First-principles data

| crystal | space group | case | functional | remark | result |
|---|---|---|---|---|---|
| clean (110) surface of InP | - | etch step *PH2 + *PH → *P + PH3(g) (PH3 forming from PH2 and a neighbouring PH; once the site has reacted with 3 HBr), surface unit cell of 1.47 nm² | rev-vdW-DF2//r2SCAN+rVV10 | not checked against measurements; a better way to the gas may need less; a higher saddle may lie on the way; other bonds change too; the initial surface may have a lower form; the reference surface relaxed to a lower form; the saddle covers only a later part of the step | max_(i<j) (Ej − Ei) along the reaction path, including desorption 1.51 eV |
| Si–Ge bond cleavage in Si(GeH3)(SiH3)(OH)-GeH3 (a cluster model of SiGe) by HF in aqueous solution | - | 3 additional explicit H₂O, etchant at 1 mol L⁻¹, associative reaction path | LC-ωPBE-D3(BJ)/SMD//B3LYP-D4 | this method missed its lab check; ωB97M-V's barriers for Ge and SiGe are far above those from measured etch rates | overall free-energy barrier ΔG‡ (25 °C, largest climb from the reactants or any earlier minimum) 92.5 kJ mol⁻¹; lg(k/s⁻¹) per bond from Eyring theory at 25 °C and c(etchant) = 1 mol/L -3.4 |
| α-cristobalite SiO2 (101) with silanol number αOH = 4.9 nm⁻² (single silanols) | - | O atom (in C4H10AlO3; bonded to H and O; donating an H bond to O) of the adsorbed product of the step O-AlEt2* + O3 → O-AlEt(CH2CH2-OOOH)* (earlier: AlEt3 monomer binds at O-H and loses Et as C2H6), areal coverage of 0.61 per square nanometer | r2SCAN+rVV10 | the product may have lower forms | r(O-H) 0.98 Å; bond length d(O-O) 1.43 Å; H-to-acceptor separation in the H bond donated to oxygen 2.01 Å; height above the topmost non-hydrogen atom of the adsorbate-free surface 0.4 Å |
| IrAl | Pm-3m | Fe migration by the vacancy mechanism, on Al's site, paired with a vacancy of Al | r²SCAN | not checked against measurements; the ideal crystal is unstable in this method | solute–vacancy binding enthalpy at 0 K (positive when the pair is bound) -0.05 eV |
| the reaction (CH3)2NNH2* → N(CH3)2* + NH2* on Ru(0001) precovered with 11.8 F per nm² | - | 1.02 nm² cell | optB88-vdW//rev-vdW-DF2 | the same calculation in rev-vdW-DF2 missed its lab check on clean surfaces' barriers; the barrier may be too high, as the path starts above the reactants' lowest state; any barrier to entering the layer is left out | apparent activation barrier, referenced to the gas-phase reactant -0.63 eV |
| interstitial H near the interface of SiO2 on 4H-SiC(1-100) | - | 1.8 Å into the amorphous SiO2 from interface 2, bonded to 1 O at charge +1, bonded to 1 C at charge -1 | HSE | one site in one model; the H stays a proton, with its electrons on the stack's own atoms; this method missed its lab check | ε(+1/0) − E_VBM, 4H-SiC 0.93 eV; +1/0 charge-transition level with respect to the 4H-SiC CBM, positive below it 2.20 eV; E(+1/0) − EV, with EV of amorphous SiO2 3.38 eV; EC − Et (+1/0, a-SiO2) 4.09 eV |
| the reaction 3 HfN(s) + NH3(g) → Hf3N4(s) + 3/2 H2(g) | - | - | optB88-vdW//rev-vdW-DF2 | not checked against measurements | ΔEel for the reaction -0.27 eV; Gibbs free energy of reaction at 200 °C and 1 bar partial pressure of each gas -0.65 eV; Gibbs free energy of reaction at 300 °C and 1 bar partial pressure of each gas -0.67 eV; Gibbs free energy of reaction at 400 °C and 1 bar partial pressure of each gas -0.69 eV |
| AlRh | Pm-3m, No. 221 | S bound to the Rh vacancy, S with 8 Al and 5 Rh neighbors | PBEsol on rescaled r2SCAN geometries | not checked against measurements; the small cell strains the interstitial, raising its energy | binding energy Eb between the vacancy and the S interstitial (zero-point vibrations omitted, positive if binding is favourable) 3.69 eV; Eb(S–vacancy) for interstitial S (positive = bound, incl. r²SCAN ZPE) 3.73 eV |
| TaN | P-6m2 | dissolved In, rich limits set by the pure elements or spontaneous vacancies, ignoring other compounds | PBEsol on r2SCAN geometries | not checked against measurements | Q_int (equilibrium, Ta-rich, from the most stable site) 13.44 eV; Q_int (equilibrium, N-rich, from the most stable site) 16.11 eV |
| AbC CaB-derived SnSSe/ZrSe2 bilayer with the upper SnSSe layer translated by 5/12 of the long diagonal, Se-Sn-S from the bottom | - | in-plane positions lettered from the bottom up, anions as capitals, layers strained to match, AbC AbC corresponds to 1/3 | r2SCAN+rVV10 | not checked against measurements | relative energy with respect to AbC AbC stacking 10.58 meV per unit cell; vertical separation between the closest atomic planes of neighboring layers 3.180 Å; potential step ΔV (upper minus lower vacuum) -276.7 mV |
| Si2N2O | Cmc21, No. 36 | Bi atom occupying a Si lattice site (Bi_Si), total magnetization (μB): 1 for q = 0, 0 for q = -1 | r²SCAN | such barriers missed their lab check, and real ones can be far lower | height of the crossing point above the initial-state minimum in the configuration coordinate diagram, hole capture at q = -1 0.39 eV; activation barrier for capture of a hole at charge -1, Marcus model 0.19 eV |
| luzonite Ga0.75Al0.25As | - | Fe interstitial defect (Fe_i), ordered phase of the alloy | r2SCAN with HSE06 band edges | a lower state may be missing; a further charge may be stable | lowest stable charge state 0.00 e |
| Si-I | - | Sn–Al complex (Sn_Si–Al_Si), total magnetization (μB): 1 for q = 0, 0 for q = -1 | HSE06 + one-dimensional multiphonon theory | the pair isn't bound at some charges; from an extrapolated curve; near or past the s-wave limit, so it only shows fast capture; such values missed their lab check badly, and real capture can be far faster | hole capture cross section by direct multiphonon emission at room temperature for the defect in charge state -1 4e-13 cm²; hole capture cross section by direct multiphonon emission at 150 K for the defect in charge state -1 6.5e-13 cm²; hole capture cross section by direct multiphonon emission at 450 K for the defect in charge state -1 2.9e-13 cm²; hole trapping coefficient at room temperature via direct multiphonon emission, trap charge state -1 prior to capture 6.2e-06 cm³/s; activation energy of the hole capture cross section near 300 K for charge state -1 -0.02 eV |
| outward diffusion of N at the Al-terminated Al3Ti(110) surface | - | the most weakly bound atom of an adsorbed layer of 10.0 N atoms/nm² (7 per cell), with the others left on the surface, from its most stable site 2.15 to 5 Å deep to that up to 2.15 Å deep | BEEF-vdW on rescaled rev-vdW-DF2 geometries | not checked against measurements; the layer reconstructs the surface, and other reconstructions may be lower; a whole plane shifted sideways, so it may depend on the slab's size; the saddle leads to a state with a displaced host atom; not the effective barrier, as the route passes a lower minimum that would trap the atom | energy of the saddle point relative to the starting site, without zero-point energy 0.64 eV |
| glassy Ga2O3 | - | O atom (bonded to 2 Ga at 1.81 to 1.83 Å), melt-quench model no. 5, without defects | r2SCAN with semicore states | such values missed their lab check; a learned potential made the glass; the sign means little, as η is near 1 | ¹⁷O quadrupole coupling constant (C_Q) 4.89 MHz |
| HfO2 | Pca21, No. 29 | La atom occupying a Hf lattice site (La_Hf), charge +1, spin 1, about C1 symmetry, nucleus: O with 2 Hf at 2.02 to 2.13 Å, 1 O at 2.29 Å and 1 La at 2.49 Å, 2.29 Å from the atom with the most spin | HSE | a lower, rearranged state exists; the defect's images may have set the spin's place; the electron may be partly the host's own | p-orbital spin population in the atom's PAW sphere 0.319 electrons |